Computed values

the reaction Ti(CH3)Cl3* → Ti(CH2)Cl3* + H* on Al-terminated γ-TiAl(110) precovered with 6.6 C2H5 per nm² (slab area 1.37 × 10⁻¹⁴ cm² per cell) was studied in rev-vdW-DF2 (remark: the surface itself rearranges; the layer rearranges into a higher form than its reference, and a lower one may exist; may include a further rebuilding of the surface), where its d(C–H) at the transition state for the bond being cleaved equals 2.14 Å, its rigid-slab imaginary frequency at the first-order saddle point, given as a positive number equals 127 cm-1, its q_ads(TS), net Bader charge equals -0.94 e and its ZPE difference between transition state and initial state equals -0.16 eV.

Within rev-vdW-DF2, the reaction Mo(N(CH3)2)* → Mo(CH3NCH2)* + H* on Mo/Si-terminated tetragonal MoSi2(110) (remark: the barrier may be too low, as DFT didn't follow the whole path) is found to have a d(C–H) at the transition state for the bond being cleaved of 1.74 Å, a rigid-slab imaginary frequency at the first-order saddle point, given as a positive number of 701 cm-1, a q_ads(TS), net Bader charge of 0.10 e and a ZPE difference between transition state and initial state of -0.15 eV.

the reaction CH3CH* → CH3C* + H* on Al-terminated D023-ZrAl3(110) was studied in rev-vdW-DF2, where its d(C–H) at the transition state for the bond being cleaved equals 1.72 Å, its rigid-slab imaginary frequency at the first-order saddle point, given as a positive number equals 911 cm-1, its q_ads(TS), net Bader charge equals -2.04 e and its ZPE difference between transition state and initial state equals -0.16 eV.

the decomposition of surface-bound Ir(CH2CHCH2)3 to surface-bound Ir(CH2CHCH2)2(CH2CCH2) and H on Ir(111) with 5.0 coadsorbed O atoms per nm² (slab area 1.61 × 10⁻¹⁴ cm² per cell) was studied in rev-vdW-DF2, where its d(C–H) at the transition state for the bond being cleaved equals 1.70 Å, its rigid-slab imaginary frequency at the first-order saddle point, given as a positive number equals 258 cm-1, its q_ads(TS), net Bader charge equals 0.27 e and its ZPE difference between transition state and initial state equals -0.13 eV.

Within rev-vdW-DF2, adsorbed CH3NH2 → adsorbed CH2NH2 + adsorbed H on θ-CuAl2(101) with Al/Cu termination is found to have a d(C–H) at the transition state for the bond being cleaved of 1.68 Å, a rigid-slab imaginary frequency at the first-order saddle point, given as a positive number of 1116 cm-1, a q_ads(TS), net Bader charge of -0.51 e and a ZPE difference between transition state and initial state of -0.17 eV.

Within rev-vdW-DF2, the reaction NiCp2* → Ni(cyclo[CCHCHCHCH])(Cp)* + H* on Ni/Si-terminated NiSi(111) precovered with 7.8 Ni per nm² (slab area 1.54 × 10⁻¹⁴ cm² per cell) (remark: the barrier may be far too high, as the path may not begin at the reactant's lowest pose) is found to have a d(C–H) at the transition state for the bond being cleaved of 1.61 Å, a rigid-slab imaginary frequency at the first-order saddle point, given as a positive number of 677 cm-1, a q_ads(TS), net Bader charge of -0.60 e and a ZPE difference between transition state and initial state of -0.16 eV.

Within rev-vdW-DF2, the reaction Ni(iPr-amd)* → Ni(CH3CH(CH3)NC(CH3)NC(CH3)CH3)* + H* on Al-terminated Ni2Al3(10-11) (iPr-amd: N,N'-diisopropylacetamidinate) (remark: the barrier may be too low, as DFT didn't follow the whole path) is found to have a d(C–H) at the transition state for the bond being cleaved of 1.97 Å, a rigid-slab imaginary frequency at the first-order saddle point, given as a positive number of 178 cm-1, a q_ads(TS), net Bader charge of -2.86 e and a ZPE difference between transition state and initial state of -0.20 eV.

the reaction (CH3)2NNH2* → CH3N(CH2)NH2* + H* on Ru(0001) precovered with 1.3 dmpd per nm² (1.59 nm² cell, dmpd: 2,4-dimethylpentadienyl) was studied in rev-vdW-DF2, where its d(C–H) at the transition state for the bond being cleaved equals 1.45 Å, its rigid-slab imaginary frequency at the first-order saddle point, given as a positive number equals 970 cm-1, its q_ads(TS), net Bader charge equals -0.04 e and its ZPE difference between transition state and initial state equals -0.15 eV.

the reaction chd* → cyclo[CH2CHCHCHCHCH]* + H* on Mo(110) precovered with 3.6 PF3 per nm² (1.12 nm² cell, chd: 1,3-cyclohexadiene) was studied in rev-vdW-DF2, where its d(C–H) at the transition state for the bond being cleaved equals 1.48 Å, its rigid-slab imaginary frequency at the first-order saddle point, given as a positive number equals 813 cm-1, its q_ads(TS), net Bader charge equals -0.74 e and its ZPE difference between transition state and initial state equals -0.11 eV.

Within rev-vdW-DF2, the reaction Rh(EtCp)(cod)* → Rh(cyclo[C(CHCH3)CHCHCHCH])(cod)* + H* on Rh(111) precovered with 5.7 CO per nm² (1.57 nm² cell, cod: 1,5-cyclooctadiene) is found to have a d(C–H) at the transition state for the bond being cleaved of 1.45 Å, a rigid-slab imaginary frequency at the first-order saddle point, given as a positive number of 828 cm-1, a q_ads(TS), net Bader charge of 0.57 e and a ZPE difference between transition state and initial state of -0.12 eV.

Within rev-vdW-DF2, the reaction Ni(dmap)2* → Ni(CH3N(CH3)CH2C(CH3)O)(dmap)* + H* on Ni(111) (dmap: 1-dimethylamino-2-propoxide) is found to have a d(C–H) at the transition state for the bond being cleaved of 1.68 Å, a rigid-slab imaginary frequency at the first-order saddle point, given as a positive number of 881 cm-1, a q_ads(TS), net Bader charge of -0.25 e and a ZPE difference between transition state and initial state of -0.19 eV.

the surface reaction CH3N(CH2)CH2_ads → CH2N(CH2)CH2_ads + H_ads on single-crystal Pt(111) was studied in rev-vdW-DF2, where its d(C–H) at the transition state for the bond being cleaved equals 1.52 Å, its rigid-slab imaginary frequency at the first-order saddle point, given as a positive number equals 954 cm-1, its q_ads(TS), net Bader charge equals 0.28 e and its ZPE difference between transition state and initial state equals -0.16 eV.

the elementary step CH3CH2CHC* → CH3CHCHC* + H* at the Al/Ru-terminated (110) surface of RuAl was studied in rev-vdW-DF2, where its d(C–H) at the transition state for the bond being cleaved equals 1.33 Å, its rigid-slab imaginary frequency at the first-order saddle point, given as a positive number equals 261 cm-1, its q_ads(TS), net Bader charge equals -0.85 e and its ZPE difference between transition state and initial state equals -0.12 eV.

the elementary step CH3CHCHC(CH3)O* → CH3CCHC(CH3)O* + H* at the Co/Si-terminated (110) surface of CoSi2 was studied in rev-vdW-DF2, where its d(C–H) at the transition state for the bond being cleaved equals 1.73 Å, its rigid-slab imaginary frequency at the first-order saddle point, given as a positive number equals 668 cm-1, its q_ads(TS), net Bader charge equals -1.64 e and its ZPE difference between transition state and initial state equals -0.14 eV.

Within rev-vdW-DF2, the reaction W(C6H6)* + O* → W(cyclo[CCHCHCHCHCH])* + OH* on W(110) (remark: the barrier may be far too high, as the path may not begin at the reactant's lowest pose) is found to have a d(C–H) at the transition state for the bond being cleaved of 1.64 Å, a transition-state H–O distance for the bond being formed of 1.17 Å, a rigid-slab imaginary frequency at the first-order saddle point, given as a positive number of 1122 cm-1, a q_ads(TS), net Bader charge of -1.08 e and a ZPE difference between transition state and initial state of -0.07 eV.

the reaction Ni(EtCp)2* → Ni(cyclo[C(CHCH3)CHCHCHCH])(EtCp)* + H* on Al/Ni-terminated NiAl(110) precovered with 4.9 C2H5 per nm² (slab area 1.64 × 10⁻¹⁴ cm² per cell) was studied in rev-vdW-DF2, where its d(C–H) at the transition state for the bond being cleaved equals 1.77 Å, its rigid-slab imaginary frequency at the first-order saddle point, given as a positive number equals 659 cm-1, its q_ads(TS), net Bader charge equals 0.05 e and its ZPE difference between transition state and initial state equals -0.20 eV.

the dissociation of cyclo[C(CH3)CH2CH2CH2CH2]* into cyclo[C(CH3)CH2CH2CH2CH]* and H* on Sc/Si-terminated ScSi(010) (c < a < b setting) was studied in rev-vdW-DF2, where its d(C–H) at the transition state for the bond being cleaved equals 1.73 Å, its rigid-slab imaginary frequency at the first-order saddle point, given as a positive number equals 464 cm-1, its q_ads(TS), net Bader charge equals -0.78 e and its ZPE difference between transition state and initial state equals -0.16 eV.

Within rev-vdW-DF2, the reaction Ni(CH2CHCH2)(Cp)* → Ni(CH2CCH2)(Cp)* + H* on Si-terminated NiSi2(111) precovered with 15.6 Ni per nm² (1.15 nm² cell) is found to have a d(C–H) at the transition state for the bond being cleaved of 2.35 Å, a rigid-slab imaginary frequency at the first-order saddle point, given as a positive number of 131 cm-1, a q_ads(TS), net Bader charge of -0.80 e and a ZPE difference between transition state and initial state of -0.16 eV.

the elementary step CH2CH* → CH2C* + H* at the Hf/N-terminated (100) surface of HfN was studied in rev-vdW-DF2, where its d(C–H) at the transition state for the bond being cleaved equals 1.72 Å, its rigid-slab imaginary frequency at the first-order saddle point, given as a positive number equals 771 cm-1, its q_ads(TS), net Bader charge equals -0.88 e and its ZPE difference between transition state and initial state equals -0.14 eV.